First-principles data

* RbAlSe₂ (Fddd): r²SCAN+rVV10 average volume per atom 31 Å^3/atom
* CdTe (P4₂/mnm): r²SCAN+rVV10 conduction-band effective mass 0.11 m0; vs expt.: CdTe (F-43m): electron mass 0.11 m_e (298 K)
* K₂BaRhO₄ (I4̄m2): DFT-r2SCAN E_hull 7 meV atom⁻¹, energy of cohesion 4.26 eV atom⁻¹, calculated density 4.57 g/cm3
* CuCd₂GaSe₄ (I4̄2m): r²SCAN+rVV10 EFG Vzz (Ga) 1.17 ×10²¹ V/m², ηQ(Ga) 0.00, magnitude of e²qQ/h at the Ga site 4.83 MHz, highest Ga NQR frequency 2.41 MHz, EFG Vzz (Se) 14.1 ×10²¹ V/m², ηQ(Se) 0.04
* ScIrGe (Pnma): DFT-r2SCAN ratio of absorption cross-section to particle volume for a small sphere suspended in water at wavelengths of 400 to 700 nm 11 μm²/μm³, ratio of absorption cross-section to particle volume for a small sphere suspended in water at wavelengths of 700 to 1350 nm 3.9 μm²/μm³
* SrPt₂As₂ (P2₁/c): DFT-r2SCAN average Bader volume of Sr 17.7 Å^3, average Bader volume of Pt 22.6 Å^3, average Bader volume of As 18.7 Å^3
* BaCuAl₂ (R3m): DFT-r2SCAN shortest Cu–Al bond length 2.50 Å, shortest Ba–Cu bond length 3.33 Å
* NiCu₂Al₂ (C2/c): DFT-r2SCAN imaginary part of the dielectric constant due to interband transitions at 3 eV 16, imaginary part of the dielectric constant due to interband transitions at 5 eV 9.3
* Hf₆Sn₂Ge (P6̄2m): DFT-r2SCAN average volume per atom 21 Å^3/atom
* NiPt₂Zn (Pmmm): DFT-r2SCAN ρλ product along the least favorable axis 18.1 ×10⁻¹⁶ Ω m²
* LiErGe (P6̄2m): DFT-r2SCAN ε1 at 633 nm 12, ε″(633 nm) 23
* NaBr₃ (Pnma): r²SCAN+rVV10 nearest-neighbour spacing d(Br–Br) 2.48 Å, shortest Na–Br bond length 2.92 Å